First-principles data

## B2 CuPd
DFT-PBE results
remark: doubtful
density of electronic states g(E) within roughly 0.2 eV on either side of the Fermi level: 0.674 states/eV per atom

## YZnPb [F-43m]
DFT (LDA) results
density of electronic states g(E) within roughly 0.2 eV on either side of the Fermi level: 0.587 states/eV per atom
Fermi-surface average of v_F: 5.660 10⁵ m/s
VRH shear modulus G: 19.49 GPa
Young's modulus (Voigt–Reuss–Hill average): 53.12 GPa
elastic modulus C11: 106.5 GPa
elastic modulus C12: 43.43 GPa

## A15 GaNb3, fixed Nb3Sn cell
DFT-r2SCAN results
density of electronic states g(E) within roughly 0.2 eV on either side of the Fermi level: 1.511 states/eV per atom

## Mo2Zr2CN [I-4m2]
DFT-r2SCAN results
density of electronic states g(E) within roughly 0.2 eV on either side of the Fermi level: 0.760 states/eV per atom
VRH shear modulus G: 73.02 GPa
Young's modulus (Voigt–Reuss–Hill average): 192.5 GPa
elastic modulus C11: 332.6 GPa
elastic modulus C12: 127.9 GPa
elastic modulus C13: 135.6 GPa

## CuY [Pm-3m]
DFT (LDA) results
density of electronic states g(E) within roughly 0.2 eV on either side of the Fermi level: 0.571 states/eV per atom
Fermi-surface average of v_F: 5.958 10⁵ m/s

## ThCr2Si2-type BaRu2As2 [I4/mmm]
AM05+SOC results
density of electronic states g(E) within roughly 0.2 eV on either side of the Fermi level: 0.367 states/eV per atom

## kotulskite (PdTe), -2.4% [0001] uniaxial strain
PBE+SOC results
density of electronic states g(E) within roughly 0.2 eV on either side of the Fermi level: 0.507 states/eV per atom
Fermi-surface average of v_F: 5.646 10⁵ m/s

## fluorite-type Ga2Au, -1.5% [001] uniaxial strain
DFT-r2SCAN results
density of electronic states g(E) within roughly 0.2 eV on either side of the Fermi level: 0.291 states/eV per atom
Fermi-surface average of v_F: 11.55 10⁵ m/s
ħω_p (directional average): 7.722 eV
in-plane Drude plasma frequency: 7.802 eV
Drude ħω_p (c-axis component): 7.560 eV
orientation-averaged ρλ product: 10.68 10⁻¹⁶ Ω m²

## Heusler InAg2Y
WC results
density of electronic states g(E) within roughly 0.2 eV on either side of the Fermi level: 0.345 states/eV per atom
Fermi-surface average of v_F: 7.292 10⁵ m/s

## MoAg [P4/nmm], on the lattice of ZrAg
AM05 results
density of electronic states g(E) within roughly 0.2 eV on either side of the Fermi level: 0.982 states/eV per atom
Fermi-surface average of v_F: 3.668 10⁵ m/s

## fcc Ag
r2SCAN+rVV10 results
density of electronic states g(E) within roughly 0.2 eV on either side of the Fermi level: 0.255 states/eV per atom
Fermi-surface average of v_F: 14.79 10⁵ m/s

## Au2Na [P6/mmm]
DFT-PBEsol results
density of electronic states g(E) within roughly 0.2 eV on either side of the Fermi level: 0.240 states/eV per atom
Fermi-surface average of v_F: 12.70 10⁵ m/s
ħω_p (directional average): 7.300 eV
in-plane Drude plasma frequency: 6.506 eV
Drude ħω_p (c-axis component): 8.674 eV
orientation-averaged ρλ product: 11.63 10⁻¹⁶ Ω m²

## CuPdAuIn [P3m1], fixed InAuPdSn cell
DFT-PBE results
density of electronic states g(E) within roughly 0.2 eV on either side of the Fermi level: 0.358 states/eV per atom
Fermi-surface average of v_F: 7.396 10⁵ m/s

## MoTaC2 [P-6m2]
WC results
density of electronic states g(E) within roughly 0.2 eV on either side of the Fermi level: 0.506 states/eV per atom
Fermi-surface average of v_F: 3.727 10⁵ m/s

## Cr3Si-type Mo3Si
AM05 results
density of electronic states g(E) within roughly 0.2 eV on either side of the Fermi level: 0.490 states/eV per atom

## Ta2NbC3 [P-3m1], fixed HfTa2C3 cell
DFT-r2SCAN results
density of electronic states g(E) within roughly 0.2 eV on either side of the Fermi level: 0.324 states/eV per atom
ħω_p (directional average): 7.418 eV
in-plane Drude plasma frequency: 7.474 eV
Drude ħω_p (c-axis component): 7.303 eV
orientation-averaged ρλ product: 7.720 10⁻¹⁶ Ω m²
ρλ figure of merit for c-axis transport: 8.096 10⁻¹⁶ Ω m²

## NbTaN [P3m1]
DFT-PBEsol results
density of electronic states g(E) within roughly 0.2 eV on either side of the Fermi level: 0.382 states/eV per atom
Fermi-surface average of v_F: 6.385 10⁵ m/s
VRH shear modulus G: 131.4 GPa
Young's modulus (Voigt–Reuss–Hill average): 339.2 GPa
elastic modulus C11: 462.1 GPa
elastic modulus C12: 127.8 GPa

## AlCu2Ru [Fm-3m]
PW91 results
density of electronic states g(E) within roughly 0.2 eV on either side of the Fermi level: 0.625 states/eV per atom
Fermi-surface average of v_F: 3.757 10⁵ m/s
elastic modulus C11: 158.7 GPa
elastic modulus C12: 174.0 GPa
elastic modulus C44: 95.83 GPa

## alpha-Sn [Fd-3m], -3% biaxial strain in the (001) plane
DFT-PBE results
density of electronic states g(E) within roughly 0.2 eV on either side of the Fermi level: 0.084 states/eV per atom
E(ε) − E(0): 11.53 meV per atom
average in-plane normal stress (+ tensile, − compressive): -1.781 GPa

## Al4Cu [I4/mmm]
DFT-r2SCAN results
density of electronic states g(E) within roughly 0.2 eV on either side of the Fermi level: 0.317 states/eV per atom
ħω_p (directional average): 9.250 eV
in-plane Drude plasma frequency: 9.742 eV
orientation-averaged ρλ product: 7.374 10⁻¹⁶ Ω m²
basal-plane ρλ: 6.831 10⁻¹⁶ Ω m²

## Mo2CAl [P-6m2]
DFT-r2SCAN results
density of electronic states g(E) within roughly 0.2 eV on either side of the Fermi level: 0.566 states/eV per atom
Fermi-surface average of v_F: 3.670 10⁵ m/s
VRH shear modulus G: 123.8 GPa
Young's modulus (Voigt–Reuss–Hill average): 313.5 GPa
elastic modulus C11: 360.6 GPa
elastic modulus C12: 191.5 GPa

## AlB2-type VB2 [P6/mmm], pressurized to 10 GPa
DFT-r2SCAN results
density of electronic states g(E) within roughly 0.2 eV on either side of the Fermi level: 0.363 states/eV per atom
Fermi-surface average of v_F: 5.309 10⁵ m/s
ħω_p (directional average): 6.342 eV
in-plane Drude plasma frequency: 5.984 eV
Drude ħω_p (c-axis component): 7.003 eV
orientation-averaged ρλ product: 7.095 10⁻¹⁶ Ω m²

## ordered Ta0.25Nb0.75 [P4/mmm]
DFT-r2SCAN results
density of electronic states g(E) within roughly 0.2 eV on either side of the Fermi level: 1.434 states/eV per atom
Fermi-surface average of v_F: 5.006 10⁵ m/s
ħω_p (directional average): 8.503 eV
in-plane Drude plasma frequency: 8.418 eV
Drude ħω_p (c-axis component): 8.671 eV
orientation-averaged ρλ product: 4.399 10⁻¹⁶ Ω m²

## Ni2CaGe2 [I4/mmm]
DFT-PBE results
density of electronic states g(E) within roughly 0.2 eV on either side of the Fermi level: 0.613 states/eV per atom